trigonal PtIr2 (space group P-3m1, no. 164) | r2SCAN | mean atomic volume: 14.6 A^3/atom
monoclinic BiCsO2 (space group C2/c, no. 15) | vdW-DF-cx | formation energy per atom: -1.43 eV atom⁻¹
orthorhombic CdBaSbH (space group Pmn2_1, no. 31) | HSE06 | calculated minimum vertical gap between the valence and conduction bands: 1.68 eV
orthorhombic BiYF6 (space group Amm2, no. 38) | a learned potential, harmonic, on a structure that the potential relaxed and DFT didn't | lowest zone-center optical phonon frequency (MLIP, imaginary shown as negative): 51 cm^-1 | highest Γ-point phonon frequency without LO-TO splitting (machine-learning potential): 466 cm^-1 | lowest vibrational wavenumber among modes that double the unit cell (machine-learned force field, negative when imaginary): 32 cm^-1 | MLIP minimum phonon frequency ω_min (negative if imaginary, otherwise 0): 0 cm^-1 | upper limit of the phonon spectrum predicted by an ML potential: 489 cm^-1 | ⟨ω_ph⟩ (ML potential): 251 cm^-1
tetragonal Ac2SrS2F4 (space group I4/mmm, no. 139) | the Bethe-Salpeter equation (on r2SCAN's bands) | BSE-calculated electron–hole binding energy of the lowest-lying spin-singlet exciton: 0.415 eV | ΔE_ST: 55.8 meV
cubic Ru2ZrMg (space group Fm-3m, no. 225) | r2SCAN+rVV10 | magnetic moment per atom: 0.00 μB/atom
BaMgRh2H4 (space group P4/mmm) | r2SCAN+rVV10 | D_calc: 6.55 g/cm3 | energy relative to competing phases: 123 meV atom⁻¹ | atomization energy per atom: 3.55 eV atom⁻¹ | density of states at the Fermi level: 0.22 per eV per atom
monoclinic Mn2NaO4 (space group P2/m, no. 10) | r2SCAN+U (remark: the magnetic order is undecided) | maximum local moment m_max: 3.37 μ_B | magnetisation μ_0M: 0.95 T | E(lowest non-FM order) − E(FM): 0.0 meV per magnetic atom